First-principles data

r²SCAN+SOC gives tetragonal CuIn$_{3}$P$_{2}$S$_{2}$ [No. 115] (remark: The undoped crystal's own electrons and holes change the coefficient by 10 μV/K or more up to 10¹⁸ per cm³ at 300 K, up to 10¹⁹ at 600 K and up to 10²⁰ at 900 K, and the second set's often at heavier doping and lower temperature too. Those values, of which some even have their sign reversed, hang on the gap, and on giving electrons and holes the same relaxation time. r2SCAN usually makes a gap too narrow. HSE06 gives these bands a gap of 1.02 eV) an intrinsic Seebeck coefficient at 300 K with DOS scattering of -400 uV/K, an intrinsic Seebeck coefficient at 600 K with DOS scattering of -172 uV/K and an intrinsic Seebeck coefficient at 900 K with DOS scattering of -111 uV/K.
r²SCAN predicts that monoclinic Sr$_{6}$Y$_{2}$Al$_{4}$O$_{15}$ [No. 5] has a square root of the a-axis mean-square displacement of Sr at 298 K of 0.096 Å, a root-mean-square displacement of strontium atoms along b at 298 K of 0.109 Å, a u$_{rms}$ of Sr along c at 298 K of 0.086 Å, a square root of the a-axis mean-square displacement of Y at 298 K of 0.065 Å, a root-mean-square displacement of yttrium atoms along b at 298 K of 0.067 Å and a u$_{rms}$ of Y along c at 298 K of 0.069 Å.
r²SCAN+SOC gives positive charge carriers (holes) in LuAP (LuAlO$_{3}$) (remark: The holes are so heavy that they may hop rather than move in bands, which the calculation assumes) a thermopower at 300 K for a doping level of 1e+18 cm⁻³ of 764 uV/K, a thermopower at 300 K for a doping level of 1e+19 cm⁻³ of 566 uV/K, a thermopower at 300 K for a doping level of 1e+20 cm⁻³ of 372 uV/K and a thermopower at 300 K for a doping level of 1e+21 cm⁻³ of 196 uV/K.
r²SCAN+SOC predicts that positive charge carriers (holes) in triclinic Ag$_{2}$AsPSe$_{4}$ [No. 1] has a thermopower at 900 K for a doping level of 1e+18 cm⁻³ of 776 uV/K, a thermopower at 900 K for a doping level of 1e+19 cm⁻³ of 578 uV/K, a thermopower at 900 K for a doping level of 1e+20 cm⁻³ of 380 uV/K and a thermopower at 900 K for a doping level of 1e+21 cm⁻³ of 186 uV/K.